DFT results

DFT-r2SCAN gives MgLiPO4 in Pnma a ΔE_f of -2.77 eV per atom.
DFT-r2SCAN predicts that PtY2H4 in I4/mmm has a ΔE_f of -0.80 eV per atom.
DFT-r2SCAN predicts that LiSrH2F in P4mm has a D_calc of 3.48 g/cm3, a signed distance to the hull of all other phases (positive above) of 23 meV per atom and a cohesive energy E_c of 3.44 eV per atom.
anisotropic Eliashberg theory in PBEsol predicts that Rh2LaP2 in P4/nmm has a superconducting critical temperature T_c (anisotropic Migdal–Eliashberg) of 2.9 K.
DFT-HSE06 predicts that Lu2GeTe4 in Fd-3m has a theoretical bandgap of 1.17 eV.
DFT-r2SCAN gives Cu4SrBaAs4 in P4mm an average volume per atom of 19.2 Å³ per atom.
DFT-r2SCAN gives KSbO2 in C2/c a high-frequency relative permittivity of 3.54, a lowest optical phonon frequency at Γ of 67 1/cm, a max. Gamma-point phonon frequency (incl. LO/TO splitting) of 657 1/cm, a lowest IR-active phonon frequency of 111 1/cm and a static birefringence of 1.61.
DFT-r2SCAN predicts that OsMgGdH6 in F-43m has a D_calc of 7.37 g/cm3, a signed distance to the hull of all other phases (positive above) of 85 meV per atom, a cohesive energy E_c of 3.51 eV per atom and a density of states at the Fermi energy of 0.45 per eV per atom.
DFT-PBEsol gives U2Cs2O7 in C2/m an average volume per atom of 19.5 Å³ per atom.
r²SCAN+rVV10 gives NbO2(ClO2) in Cc a ΔE_f of -1.51 eV per atom.
r²SCAN+rVV10 predicts that HgSrCl in P4/nmm has a net magnetization of 0.00 Bohr magnetons per atom.
r²SCAN, with a core hole predicts that CsAg3S8 in R-3m (element: S) has a mean S 2p3/2 BE (with core hole) of 162.61 eV and a span of 2p3/2 XPS binding energies over all sulfur sites of 2.84 eV.
r²SCAN+U gives Cr2TeO6 in P42/mnm a minimum VB1–VB2 splitting over states near the VBM of 0.00 eV, a hole effective mass in the lightest direction of 3.79 m_e, a hole effective mass in the heaviest direction of 20.66 m_e, a vertical energy spacing from the valence band edge to the next band below of 0.09 eV, an energy separation between the CBM and the opposite-spin conduction band edge of 0.00 eV and an abs(E_v↑ − E_v↓) of 0.00 eV.
DFT-PBE gives PtZnGa in F-43m (wavelength: 532, thickness: 10) a CIELAB chroma of 22, a flat-surface solar absorptance of 24 %, a light transmittance τ_v for a 10-nm-thick layer of 42 % and a width of the photon-energy range with indefinite permittivity of 0.00 eV.
DFT-HSE06 predicts that AuCsO2 in Cmcm has a ΔE_f of -0.73 eV per atom.
rev-vdW-DF2 gives Tl2BrF in I4/mcm an average volume per atom of 27.8 Å³ per atom.
DFT-r2SCAN predicts that Sn2La in Cmmm has a r2SCAN electron-phonon resistivity at 300 K in the lowest-resistivity direction of 28.59 μΩ·cm, a ratio of the largest to the smallest principal resistivity calculated with r2SCAN of 1.95, an electron-phonon resistivity at 77 K in the Ziman approximation of 8.17 μΩ·cm, a temperature coefficient of the phonon-limited resistivity at 300 K in r2SCAN of 0.34 % per K, a Drude momentum relaxation time at T = 300 K calculated with r²SCAN of 7.5 fs and an intraband plasma energy at the r2SCAN level of 4.17 eV.
r²SCAN, from the optical spectrum gives CuLiSb in F-43m an intraband plasma energy ħω_p of 6.67 eV.
vdW-DF-cx predicts that ErSeI in Pmmn has an average volume per atom of 33.6 Å³ per atom.
DFT-r2SCAN gives Y2CaH4O2 in P-3m1 a D_calc of 3.76 g/cm3 and a cohesive energy E_c of 4.68 eV per atom.
DFT-HSE06 gives Sn2Cs3Br9 in P-3m1 a theoretical bandgap of 1.07 eV.
DFT-r2SCAN gives Ta9O21(PO4) in P4/n an ε(0) of 37.8.
DFT-HSE06 predicts that SnGaSr in P6_3mc has a D_calc of 5.28 g/cm3.
r²SCAN+rVV10 gives PtSeS in R3m a ΔE_f of -0.42 eV per atom.